K2Ni12As7 [P-6]
functional: r2SCAN
modulus of rigidity: 42 GPa
Young's modulus E: 113 GPa